{"formula": "Cu5Sc5O13", "sg": "P1", "xc": "PBEsol+U", "remark": "signs depend on the cell's orientation", "piezoelectric stress coefficient e21 [C m⁻²]": 0.02, "piezoelectric stress coefficient e22 [C m⁻²]": 0.39, "piezoelectric stress coefficient e23 [C m⁻²]": 0.19, "piezoelectric stress coefficient e24 [C m⁻²]": -0.28, "piezoelectric stress coefficient e25 [C m⁻²]": 0.25, "piezoelectric stress coefficient e26 [C m⁻²]": 0.04}
{"formula": "CuInSiSe4", "sg": "I-4, tetragonal", "xc": "r2SCAN+rVV10 and r2SCAN", "remark": "signs depend on the cell's orientation", "piezoelectric stress coefficient e14 [C m⁻²]": 0.12, "piezoelectric stress coefficient e15 [C m⁻²]": 0.07, "piezoelectric stress coefficient e31 [C m⁻²]": 0.13, "piezoelectric stress coefficient e36 [C m⁻²]": 0.27}
{"formula": "MgAl2TeSe3", "sg": "P1, triclinic", "xc": "r2SCAN+rVV10 and r2SCAN", "remark": "signs depend on the cell's orientation", "piezoelectric stress coefficient e21 [C m⁻²]": -0.02, "piezoelectric stress coefficient e22 [C m⁻²]": 0.00, "piezoelectric stress coefficient e23 [C m⁻²]": -0.01, "piezoelectric stress coefficient e24 [C m⁻²]": 0.03, "piezoelectric stress coefficient e25 [C m⁻²]": 0.15, "piezoelectric stress coefficient e26 [C m⁻²]": -0.01}
{"formula": "Ag2GeS3", "sg": "Cc, monoclinic", "xc": "DFT-r2SCAN", "remark": "signs depend on the cell's orientation", "piezoelectric stress coefficient e31 [C m⁻²]": -0.25, "piezoelectric stress coefficient e32 [C m⁻²]": 0.05, "piezoelectric stress coefficient e33 [C m⁻²]": 0.17, "piezoelectric stress coefficient e35 [C m⁻²]": 0.00}
{"formula": "HgCdS2", "sg": "I-42d, tetragonal", "xc": "r2SCAN+rVV10 and r2SCAN", "remark": "signs depend on the cell's orientation", "piezoelectric stress coefficient e14 [C m⁻²]": 0.50, "piezoelectric stress coefficient e36 [C m⁻²]": 0.55}
{"formula": "C6H6CaCl2N2O", "sg": "Pc", "xc": "r2SCAN+rVV10 and r2SCAN", "remark": "signs depend on the cell's orientation", "piezoelectric stress coefficient e11 [C m⁻²]": 0.00, "piezoelectric stress coefficient e12 [C m⁻²]": -0.04, "piezoelectric stress coefficient e13 [C m⁻²]": -0.04, "piezoelectric stress coefficient e15 [C m⁻²]": 0.02, "piezoelectric stress coefficient e24 [C m⁻²]": 0.00, "piezoelectric stress coefficient e26 [C m⁻²]": 0.01}
{"formula": "CaZn7O8", "sg": "P3m1, trigonal", "xc": "DFT-r2SCAN", "remark": "signs depend on the cell's orientation", "piezoelectric stress coefficient e15 [C m⁻²]": -0.49, "piezoelectric stress coefficient e22 [C m⁻²]": -0.07, "piezoelectric stress coefficient e31 [C m⁻²]": -0.57, "piezoelectric stress coefficient e33 [C m⁻²]": 1.35}
{"formula": "ZnBeTe2", "sg": "Pna21, orthorhombic", "xc": "r2SCAN+rVV10 and r2SCAN", "remark": "signs depend on the cell's orientation", "piezoelectric stress coefficient e15 [C m⁻²]": -0.02, "piezoelectric stress coefficient e24 [C m⁻²]": -0.02, "piezoelectric stress coefficient e31 [C m⁻²]": -0.04, "piezoelectric stress coefficient e32 [C m⁻²]": -0.04, "piezoelectric stress coefficient e33 [C m⁻²]": 0.19}